*CH3Cl → *CH3 + *Cl on NiAl(100) (Al-terminated)
functional: rev-vdW-DF2
remark: this method missed its lab check
activation energy from the adsorbed reactant: 0.25 eV
apparent activation energy relative to the gas-phase reactant: -0.24 eV

β-Si3N4(0001) surface with 6.0 NH2/nm² and 6.0 NH/nm², reaction N-H* + BF3 → N-BF2* + HF (first ligand exchange), in-plane supercell area of 1.50 nm²
functional: HSE06-D3(BJ)//r2SCAN+rVV10 with a CCSD(T) cluster correction
remark: r2SCAN+rVV10 missed its lab check on barriers; a lower path may exist
activation energy E_a measured from the adsorbed state: 1.81 eV
transition state energy E_TS referenced to the non-interacting reactants: 0.42 eV
backward activation energy from the adsorbed product complex: 0.57 eV

Al0.75Sc0.25N in the flat-layer P6_3/mmc-type hexagonal structure (planarity imposed), cation sites 6.25% occupied by Si and 2.08% vacant for charge neutrality, in-plane cell vectors of the wurtzite phase's (0001) plane scaled by -2% biaxial strain, one special quasi-random Al32Sc12Si3N48 cell
functional: r2SCAN+rVV10
remark: the same calculation in HSE06 missed its lab check
theoretical E_g (counting any defect levels): 2.37 eV

gaseous TePh2, name: diphenyltellurium
functional: binary-encounter-Bethe (BEB) theory on Hartree-Fock orbitals with an ωB97M-V threshold
remark: not checked against measurements
total ionization cross section at an incident electron energy of 50 eV: 28.9 Å²
total ionization cross section at an incident electron energy of 70 eV: 30.0 Å²
total ionization cross section at an incident electron energy of 100 eV: 28.8 Å²
total ionization cross section at an incident electron energy of 200 eV: 22.4 Å²
total ionization cross section at an incident electron energy of 500 eV: 12.9 Å²
total ionization cross section at an incident electron energy of 1000 eV: 7.80 Å²

TiN(001)/a-HfO2/a-SiO2/TiN(001) with 1.7 nm⁻² of excess O, O atom (bonded to 2 Si at 1.59 to 1.66 Å with an angle of 166°; 2.2 Å from the defect's centre; 4.0 Å into the amorphous SiO2 from the electrode's outer plane) at an O vacancy (2.0 Å into the amorphous SiO2 from the electrode's outer plane) in a stack
functional: LAK ΔSCF on r2SCAN geometries
remark: atoms' shifts narrowly missed their lab check; one small model of the interface; the stack has a lower, rebuilt form
E_B(O 1s, with defect) − E_B(O 1s, same atom without defect): -0.92 eV

a-HfO2-coated a-InGaZnO4, O atom (bonded to 1 H at 0.97 Å and 3 Hf at 2.21 to 2.41 Å; bonded to the added H; 2.9 Å into the amorphous HfO2 from the interface) at interstitial H (charge +1; 3.3 Å into the amorphous HfO2 from the interface) in a stack
functional: HSE06 ΔSCF
remark: atoms' shifts narrowly missed their lab check; one small model of the interface
E_B(O 1s, with defect) − E_B(O 1s, same atom without defect): 2.23 eV

conversion of SiH2F(SiH3) and H2O to SiHF(OH)(SiH3) and H2 in an aqueous medium, undissociated solutes at 1 mol L⁻¹ in pure water, no explicit solvent molecules
functional: PBE0-D3(BJ)/SMD//B3LYP-D4
remark: checked against only a few measurements
free-energy change ΔG from reactants to products at 25 °C: -73.8 kJ/mol

reaction SiClN(C(CH3)(NCH3))(CH3)* → Me-amd* + SiCl* on Sc/Si-terminated ScSi(010) (axes c < a < b), Me-amd: N,N'-dimethylacetamidinate
functional: r2SCAN+rVV10//rev-vdW-DF2
remark: the same calculation in rev-vdW-DF2 missed its lab check; the barrier may be far too high, as the path may not begin at the reactant's lowest pose
activation energy from the adsorbed reactant: 0.59 eV

amorphous In-Ga-Zn-O (In:Ga:Zn = 1:4:1), O atom (bonded to 2 Ga and 1 Zn at 1.83 to 1.88 Å), non-defective cell, melt-quench realization 4
functional: r2SCAN meta-GGA
remark: such values missed their lab check; a learned potential made the glass
¹⁷O NMR quadrupolar coupling parameter C_Q: 4.88 MHz
EFG asymmetry parameter η: 0.45

one Br atom on free-standing monolayer 1H-MoS2 with a double S vacancy spanning both faces at minimum separation, at its landing spot on the sheet
functional: HSE06-D3(BJ) on r2SCAN+rVV10 geometries
net magnetic moment: 1 μB
largest counter-aligned local moment, magnitude within its PAW sphere: 0.30 μB
m_max in the PAW sphere: 0.63 μB
theoretical gap between the highest occupied and lowest unoccupied states at Γ for a sheet supercell of 79 atoms: 1.28 eV

surface reaction Al(CH3)3F(ads) + PtF5(ads) → Al(CH3)2F(ads) + Pt(CH3)F5(ads) on Pt(111)
functional: r2SCAN+rVV10//rev-vdW-DF2
remark: this method puts whole depositions too far uphill; a bond is so stretched that an adsorbate may be little more than its pieces
reaction energy with each species adsorbed separately: -0.60 eV

Ruddlesden–Popper (RP) compound Sr4Sn3O10, P21/c symmetry, relaxed to zero stress, a ≤ b along the ideal RP parent axes
functional: DFT (PBEsol)
remark: the same calculation in PBEsol on the r2SCAN+rVV10 structure missed its lab check; the Ruddlesden-Popper cell can't hold tilts that may lower it
high-frequency dielectric constant along a: 4.27
ε_∞ along b: 4.27
c-axis electronic dielectric constant: 4.24

Ga-Zn-O in the amorphous phase (Ga:Zn at. ratio 1:2), Ga atom (bonded to 4 O at 1.83 to 1.86 Å) (the 3rd highest in coupling of 3 such), non-defective cell, melt-quench realization 4
functional: HSE06 on r2SCAN geometries
remark: such values missed their lab check; a learned potential made the glass
⁷¹Ga quadrupole coupling C_Q (eQV_zz/h): -8.1 MHz

trigonal Cu2Al3 intermetallic (space group P-3m1, trigonal), substrate-free layer, 0.2 nm thick, parallel to the (11-20) plane, 1 monolayer
functional: r2SCAN meta-GGA
remark: not checked against measurements
formation energy per atom relative to the parent bulk crystal at 0 K: 1.068 eV/atom
effective surface energy γ_eff at 0 K (excess energy per nominal area): 1.21 J m⁻²

In-Ga-O in the amorphous phase (In:Ga at. ratio 1:2), O atom (bonded to 1 In and 2 Ga; 2.59 Å from the defect) at interstitial H (charge -1; as H on metal; nearest metals Ga at 1.7 Å, Ga at 1.9 Å, In at 3.3 Å, Ga at 3.4 Å and Ga at 3.4 Å)
functional: LAK on r2SCAN geometries
remark: such values missed their lab check; a learned potential made the glass; usually not the lowest form at this charge
¹⁷O NMR quadrupolar coupling parameter C_Q: 4.73 MHz

tetragonal tungsten disilicide (WSi2) (space group I4/mmm, tetragonal), V_Si–H complex, H coordination: 1 W + 4 Si
functional: r2SCAN meta-GGA
partial charge on hydrogen from Bader analysis: -0.28 e
hydrogen atomic volume V from Bader partitioning: 4.8 Å³

InAlP2 (P-4m2) with Be on 12.5% of the Al sites (1.4×10²¹ cm⁻³), ordered alloy, periodic array of neutral dopants, at the undoped r2SCAN lattice, no spin-orbit coupling
functional: TASK on r2SCAN geometries
remark: the same calculation in HSE06 missed its lab check
c-axis optical effective mass of the pure host with the Fermi level rigidly shifted to give the same hole density: 0.706 mₑ
optical (conductivity) effective mass of holes normal to the c axis (undoped host, RBA, same carrier density): 0.662 mₑ

amorphous In-Ga-Zn-O (In:Ga:Zn = 1:2:1), In atom (bonded to 6 O; 3.78 Å from the defect) at interstitial H (charge -1; as H on metal; nearest metals Zn at 1.7 Å, Ga at 1.9 Å, Zn at 2.4 Å, Ga at 2.5 Å and In at 3.4 Å)
functional: LAK on r2SCAN geometries
remark: such values missed their lab check, which had only other elements; a learned potential made the glass; usually not the lowest form at this charge; the sign means little, as η is near 1
¹¹⁵In C_Q: 190 MHz

monoclinic ZrO2 (space group P21/c), Ca on Zr's site next to Ta on Zr's site, charge -2, spin 1/2, about C1 symmetry, nucleus: Zr with 7 O at 2.06 to 2.27 Å, 3.43 Å from the atom with the most spin
functional: PBEsol on HSE06 geometries
remark: hardly checked against measurements for such a metal; the isotropic part is numerically unsure by about 3 MHz; the isotropic part lacks core polarization
⁹¹Zr Fermi contact term A_iso: -12.0 MHz

dissociation of adsorbed CF3CHO into adsorbed CF3CO and H on N-precovered Ir(111) (3.9 N atoms per nm²), in-plane cell area 1.03 nm²
functional: rev-vdW-DF2
remark: this method missed its lab check on clean surfaces' barriers; the clean surface's value is doubtful
TS energy shift, covered minus clean surface, gas-referenced: 0.33 eV

orthorhombic disilicon dinitride oxide (Si2N2O) (space group Cmc2_1, orthorhombic), Cr replacing Si (CrSi), charge -2, spin 2, about C1 symmetry, nucleus: O with 1 Si at 1.58 Å and 1 Cr at 1.90 Å, 1.9 Å from the atom with the most spin
functional: HSE06 hybrid DFT
smallest-magnitude principal value of the ¹⁷O hyperfine tensor: -0.41 MHz
¹⁷O HFC principal value A_ii (second largest in magnitude): 0.57 MHz
¹⁷O HFC principal value A_ii (greatest in magnitude): 4.34 MHz
core-polarization contribution to the ¹⁷O isotropic hyperfine coupling constant: 0.98 MHz

2H-aluminum nitride, Li–vacancy defect pair (LiAl–VN), charge 0, spin 1/2, about Cs symmetry, nucleus: Al with 3 N at 1.84 to 1.85 Å, with the most spin, mean of 2 alike
functional: HSE06 hybrid DFT
remark: the isotropic part lacks core polarization
isotropic hyperfine parameter a for ²⁷Al: 88.7 MHz
axial part b of the aluminum-27 hyperfine interaction (A∥ = A_iso + 2b): 15.5 MHz

rupture of the Si–N bond of Si(NH2)(OH)2-NHSiH3 (a molecular model of silicon nitride) by the OH⁻ anion together with the N(CH3)4⁺ cation in water, reactants plus 3 explicit H2O, preformed etchant complex conc. 1 M, associative mechanism
functional: ωB97M-V/SMD//B3LYP-D4
remark: this method missed its lab check
electronic energy of the product complex relative to the isolated reactants: -103.9 kJ/mol

O vacancy with 2 N in place of 2 O beside it near the interface of amorphous HfO2 on monolayer MoS2, d_int = 1.1 Å (in a-HfO2, from interface #1)
functional: HSE06+D3(BJ)
remark: one site in one model; involves a charge at which two N have bonded as N2 or its anion; the defect moves or rebonds away from this site
total spin moment in charge state +6: 0.00 μB